Computed values

## amorphous In-Ga-Zn-O (In:Ga:Zn = 1:1:2), Zn atom (neighbours O at 1.93, 1.98, 2.00 and 2.02 Å; nearest metal In at 2.99 Å; 2.81 Å from the defect) at interstitial H (charge +1; as a hydroxyl; nearest metals Zn at 2.6 Å, In at 2.6 Å, In at 2.8 Å, Zn at 2.8 Å and Ga at 3.0 Å)
DFT (r2SCAN) results
remark: such values missed their lab check; a learned potential made the glass
⁶⁷Zn quadrupolar coupling constant C_Q: 27.3 MHz
asymmetry parameter η of the electric field gradient tensor: 0.30

## amorphous InGaZnO<sub>4</sub> cooled from the melt at 3 K/ps, In atom (bonded to 6 O; 3.40 Å from the defect) at an O vacancy holding one H (charge +1; as H on metal; the missing O was bonded to 2 Ga and 1 Zn; nearest metals Ga at 1.8 Å, Ga at 2.0 Å, Zn at 2.7 Å, Zn at 2.9 Å and Zn at 3.2 Å)
HSE06 on r²SCAN geometries results
remark: such values missed their lab check, which had only other elements; a learned potential made the glass
QCC C_Q for In-115: -143 MHz

## amorphous HfO<sub>2</sub> surface bearing 6.7 OH groups per nm², (cyclopentadienyl)tris(dimethylamido)hafnium adsorbed on a full inhibitor layer of butyl(dimethylamino)dimethylsilane (bound by SiMe2(nBu)(NMe2) + H* → SiC6H15* + C2H7N; 2.5 per nm²), less one molecule per cell,, supercell area of 1.19 nm²
transition-state theory on optB88-vdW//r²SCAN+rVV10 results
remark: not checked against measurements; one patch of a glass that a learned potential made; with estimated vibrations
Arrhenius E<sub>a</sub> for molecular desorption at 250 °C: 1.12 eV
150 °C rate constant for desorption as the intact molecule, as log10(k/s⁻¹): 5.7
250 °C rate constant for desorption as the intact molecule, as log10(k/s⁻¹): 8.3
350 °C rate constant for desorption as the intact molecule, as log10(k/s⁻¹): 10.0

## gas-phase dissociation Mo(Me-amd)⁻ → Mo⁻ + Me-amd, Me-amd: N,N'-dimethylacetamidinato
ωB97M-V//ωB97X-D3(BJ) results
remark: not checked against measurements; a ground state's spin is unsure
0 K dissociation energy: 2.51 eV

## gaseous ZnH(NEt2), name: (diethylamido)hydridozinc
ωB97M-V without VV10//ωB97X-D3(BJ) results
dipole moment: 0.64 D

## Laves phase CsBi2 (Fd-3m), r2SCAN structure
PBEsol + Boltzmann transport with a constant mean free path results
remark: not checked against measurements; without dispersion, so weakly bound layers or chains may lie too far apart
transverse Lorentz-force magnetoresistance Δρ/ρ (mean over three axes, B × MFP = 100 T nm): 3.3 %
transverse Lorentz-force magnetoresistance Δρ/ρ (mean over three axes, B × MFP = 1000 T nm): 74 %
orbital Δρ<sub>∥</sub>/ρ<sub>0</sub> averaged over three axes at Bℓ = 100 T·nm: 2.3 %
orbital Δρ<sub>∥</sub>/ρ<sub>0</sub> averaged over three axes at Bℓ = 1000 T·nm: 46 %

## two-atom system of uncharged Cd and Hf in free space, lowest-energy state found, with respect to the isolated atoms
scalar-relativistic Hartree-Fock results
remark: not checked against measurements; lacks spin-orbit coupling, which matters here
energy relative to the separated atoms at R = 1.1 Å: 163.5 eV
energy relative to the separated atoms at R = 1.2 Å: 107.5 eV
energy relative to the separated atoms at R = 1.3 Å: 71.95 eV
energy relative to the separated atoms at R = 1.4 Å: 48.88 eV
energy relative to the separated atoms at R = 1.5 Å: 33.72 eV
energy relative to the separated atoms at R = 1.6 Å: 23.63 eV

## body-centered cubic lithium
LAK results
remark: not checked against measurements
ballistic-limit conductance per cross-sectional area, current crossing the (001) plane: 0.775 ×10¹⁵ S/m²
ballistic-limit conductance per cross-sectional area, current crossing the (110) plane: 0.769 ×10¹⁵ S/m²
ballistic-limit conductance per cross-sectional area, current crossing the (111) plane: 0.793 ×10¹⁵ S/m²
mean ballistic G/A, averaged over all planes: 0.776 ×10¹⁵ S/m²

## α-cristobalite SiO2(101) with 2.4 OSiMe3 and 2.4 OH per nm², etch step (*O)Si(CH3)3 + H2O(g) → (*O)Si(CH3)2(OH) + CH4(g) (H2O replacing CH3), 1.63 nm² cell
ωB97M-V//r²SCAN+rVV10 with a CCSD(T) cluster correction results
remark: r2SCAN+rVV10 missed its lab check on barriers
activation energy from the adsorbed state: 2.50 eV
E<sub>TS</sub> relative to the separated reactants: 1.74 eV
energy barrier of the back reaction from the adsorbed products: 3.30 eV

## gas-phase dissociation AlHMe2 → AlMe2 + H
B2GP-PLYP-D3(BJ)//ωB97X-D3(BJ) results
remark: not checked against measurements
D_0: 3.54 eV

## As_Co defect 0.9 Å beneath the Co/Si-terminated (100) surface of CoSi, As displaced from the lattice site after relaxation
RPBE on rescaled rev-vdW-DF2 geometries results
remark: the same calculation in rev-vdW-DF2 missed its lab check on pure metals; the clean slab may be magnetic
substitution energy of As for Co (As referenced to gas-phase AsH<sub>3</sub> minus 3/2 H<sub>2</sub>, Co to ferromagnetic bulk Co): -0.01 eV

## gas-phase reaction Ru(cod)(CO)3 → Ru(CO)3 + cod, cod: 1,5-cyclooctadiene
r²SCAN-D4//PBE0-D3(BJ) results
remark: not checked against measurements
bond-breaking enthalpy at 298 K: 243.9 kJ mol⁻¹

## two-step thermal ALD of molybdenum on Mo(110) (bis(methylbenzene)molybdenum, then H<sub>2</sub>O<sub>2</sub>), doses: 10 Pa for 2 s then 100 Pa for 10 s, with 5 s purges
a mean-field microkinetic model on r²SCAN+rVV10//rev-vdW-DF2 (worse than guessing on published processes) results
remark: this model missed its lab check; depends on steps whose barriers are unknown; the model has no sink for the precursor's carbon, so any that stays limits growth; saturation is unsure, as dense layers rebuild the surface
T<sub>low</sub> of the atomic layer deposition window, scanned from 50 to 400 °C: 400 °C

## one Nb atom on free-standing monolayer 1H-MoS2 with O in place of one S of the upper face
HSE06+rVV10 on r²SCAN+rVV10 geometries results
remark: not checked against measurements; a trap on the path costs more to leave; from below, a trap on the path costs more to leave; assumes that the spin changes freely
permeation barrier through the sheet from the upper side, relative to the adsorption site where the atom lands: 2.24 eV
E<sub>b</sub>(bottom→top) through the sheet, referenced to the landing site: 1.41 eV

## C (Fd-3m), interstitial B, charge +1, Cs but nearly C2v symmetry, local vibrational mode: the highest of 2, mainly a stretch of C-B
DFT (r2SCAN) results
remark: the structure may be metastable in r2SCAN
harmonic vibrational frequency: 1834 1/cm
harmonic LVM frequency for ¹⁰B instead of ¹¹B at the defect B site: 1880 1/cm
harmonic vibrational frequency with carbon-13 substituted for carbon-12 at a neighbouring site 1.32 Å from the defect's boron atom: 1801 1/cm

## hydroxylated α-Al2O3(0001), with 15.3 bridging OH per nm², band of the bend of OH bonded to two Al (one mode per cell) at the reacting site after the step O-HfCl3* + H2O → O-HfCl2(OH)* + HCl (earlier: HfCl4 binds at O-H and loses Cl as HCl), 1.4 nm² cell
DFT (PBEsol) results
remark: not checked against measurements; the product may have lower forms
out-of-plane IR intensity per cell: 14 km/mol

## thermal ALD of MoSi2 on Si-terminated tetragonal MoSi2(112) from MoBr4, then Si2Cl6, then H2, doses: 10 Pa for 2 s then 100 Pa for 10 s then 100 Pa for 10 s, with 5 s purges
a mean-field microkinetic model on optB88-vdW//rev-vdW-DF2 (worse than guessing on published processes) results
remark: this model missed its lab check; growth from the precursor alone may be false; no growth of MoSi2, with solid MoBr2 favoured; that may be false, as this functional puts deposition too far uphill
net Mo atom uptake per ALD cycle at 100 °C: 0.00 atoms/nm²
net Si atom uptake per ALD cycle at 100 °C: 0.00 atoms/nm²

## substitutional Ti on the Al sublattice at the Σ9 (221)/[1-10] STGB in CsCl-type NiAl, 1 solute atom per 0.74 nm²
RPBE results
remark: not checked against measurements; the cut leaves faces that lie above the crystal's plain ones
ΔW<sub>sep</sub> per solute atom (Rice-Wang), solute at the most stable site of either fracture surface, negative for embrittlement: 0.19 eV

## amorphous Si3N4 with 4.3 NH2 and 4.3 NH per nm², reaction Mo(PhEt)2 → Mo(PhEt)* + PhEt (Mo(PhEt)2 = bis(ethylbenzene)molybdenum), 1.16 nm² cell
HSE06-D3(BJ)//r²SCAN+rVV10 results
remark: r2SCAN+rVV10 missed its lab check on barriers; a lower path may exist; a structure isn't fully relaxed; from a constrained structure, not a true saddle; its edge-sharing tetrahedra may be unusually reactive; one patch of a glass that a learned potential made; the slab has a lower form
apparent activation energy relative to the separated reactants: 0.70 eV

## SiH<sub>2</sub>CH<sub>3</sub>* → CH<sub>3</sub>* + SiH<sub>2</sub>* on Ru(0001)
optB88-vdW//rev-vdW-DF2 results
remark: the same calculation in rev-vdW-DF2 missed its lab check; a bond is so stretched that an adsorbate may be little more than its pieces; the barrier may be far too high, as the path may not begin at the reactant's lowest pose
reaction barrier measured from the adsorbed reactant: 1.06 eV

## elementary step AlH<sub>2</sub>Cl* + * → AlH<sub>2</sub>* + Cl* on Ir(111)
harmonic transition-state theory on optB88-vdW//rev-vdW-DF2 results
remark: the same calculation in rev-vdW-DF2 missed its lab check on barriers; a bond is so stretched that an adsorbate may be little more than its pieces; the barrier may be far too high, as the path may not begin at the reactant's lowest pose
log10(k<sub>f</sub>/s⁻¹) at 200 °C: -1.0
log10(k<sub>f</sub>/s⁻¹) at 300 °C: 1.4
log10(k<sub>f</sub>/s⁻¹) at 400 °C: 3.0
common logarithm of the rate constant of the back reaction in s⁻¹ per site, at 300 °C and unit coverages: 11.0

## self-trapped hole center in the peroxide configuration (q = +2) in amorphous In-Ga-Zn oxide (2:1:1 cation ratio)
DFT (r2SCAN) results
remark: a learned potential made the glass; not checked against measurements, and a related check on crystals missed
(+2/0) transition level standard deviation over sites at the upper edge of the valence band: 0.15 eV
standard deviation among valence-band-edge sites of the +2/0 charge-state transition level referenced to the valence band maximum: 0.12 eV

## reaction CoCp(CO)2(g) + 6 SiH2Cl2(g) → CoSi2(s) + 4 SiHCl3(g) + 5/2 C2H2(g) + 2 CO(g) + 4 H2(g)
ωB97M-V with measured sublimation enthalpies and rev-vdW-DF2's formation energy of the solid results
remark: this method missed its lab check
ΔH_298K for the reaction: 2.76 eV

## dissociation of adsorbed CH<sub>3</sub>C(CH)O into adsorbed CH<sub>3</sub>CCH and O on the N/Ti-terminated TiN(100) surface
r²SCAN+rVV10//rev-vdW-DF2 results
remark: the same calculation in rev-vdW-DF2 missed its lab check
reaction barrier measured from the adsorbed reactant: 1.69 eV

## gaseous Ni(CNMe)⁻, doublet, anion of: (methyl isocyanide)nickel
ωB97X-D3(BJ) results
zero-point energy: 1.243 eV
lowest harmonic vibrational frequency: 109 1/cm
maximum harmonic vibrational wavenumber: 3091 1/cm

## niobium (Im-3m, No. 229), pure shear stress on the (123) plane in the [11-1] direction
DFT (PBEsol) results
remark: the same calculation in r2SCAN missed its lab check
theoretical strength in shear τ<sub>th</sub> (first local maximum of the Cauchy stress): 9.99 GPa

## H-terminated Si(111) (one H per surface Si atom), etch step (*Si)SiHCl2 + HF(g) → *SiH + SiHCl2F(g) (HF breaking the last Si-Si back bond), in-plane cell area of 1.15 nm²
r²SCAN+rVV10 results
Si–H distance of the newly created bond at the product geometry: 1.50 Å

## gas-phase bond fission of SnOI yielding SnI + O
B2GP-PLYP-D3(BJ)//ωB97X-D3(BJ) results
remark: not checked against measurements
D_0: 3.24 eV

## dimerized (100) surface of Si<sub>0.5</sub>Ge<sub>0.5</sub> with (2×1) periodicity and one hydrogen atom adsorbed on each dimer atom, Cl atom (in Cl2Si; bonded to Si; one of 2 alike) of reacted SiCl2 (inserted into a surface Ge-Si bond), areal coverage of 0.82 per square nanometer
r²SCAN ΔSCF on r²SCAN+rVV10 geometries results
remark: its lab check passed, but had no case like this; one random arrangement of the alloy; other products may be lower
Cl 2p3/2 core-level binding energy (CLBE, from the surface's pre-adsorption vacuum level, aligned to one measured peak): 204.10 eV

## amorphous MoO<sub>3</sub> with an OH density of 4.1 nm⁻², as a model of native Mo oxide, MoO2Cl2 adsorbed on a full inhibitor layer of 3-hexyne (bound by hexyne + H* → C6H11*; 2.7 per nm²), supercell area of 1.46 nm²
transition-state theory on optB88-vdW//r²SCAN+rVV10 results
remark: not checked against measurements; one patch of a glass that a learned potential made; with estimated vibrations
Arrhenius E<sub>a</sub> for molecular desorption at 400 °C: 0.72 eV
250 °C rate constant for desorption as the intact molecule, as log10(k/s⁻¹): 11.1
400 °C rate constant for desorption as the intact molecule, as log10(k/s⁻¹): 12.7

## N vacancy near the interface of Si<sub>3</sub>N<sub>4</sub> deposited on the polar faces of Al<sub>0.25</sub>Ga<sub>0.75</sub>N, 3.3 Å into Al<sub>0.25</sub>Ga<sub>0.75</sub>N from interface 2, N-polarity (000-1) face of Al<sub>0.25</sub>Ga<sub>0.75</sub>N touching Si<sub>3</sub>N<sub>4</sub>, 1 bonds to Al and 3 to Ga
hybrid DFT (HSE06) results
remark: one site in one model; this method missed its lab check
isotropic 69Ga hyperfine splitting constant of the atom bearing the most spin density, in the +2 charge state: 198.9 MHz

## RhSi (Pnma), Rh on Si's site
RPBE + dilute-defect thermodynamics with r²SCAN vibrations results
remark: not checked against measurements
lg c<sub>d</sub> at thermal equilibrium, 400 °C, stoichiometric material, c<sub>d</sub> per lattice site: -20.6
log₁₀ of the thermal-equilibrium defect concentration per lattice site at 400 °C for an 0.2 at.% Rh excess: -2.7
log₁₀ of the thermal-equilibrium defect concentration per lattice site at 400 °C for an 0.2 at.% Si excess: -36.1